Formula; System; Functional; Remark; TS3 electronic energy referenced to the free reactants (Si-O bond-breaking and H-transfer step) [kJ mol⁻¹]; ΔEel(separated reactants → product complex) [kJ mol⁻¹]
attack of two HF molecules in water that cleaves the Si–O bond of Si(OSiH3)(OH)2-OH (a molecular model of SiO2); 3 extra explicit H2O, [preassociated etchant] = 1 M, associative mechanism; ωB97M-V/SMD//B3LYP-D4; this method missed its lab check; -38.4; -62.9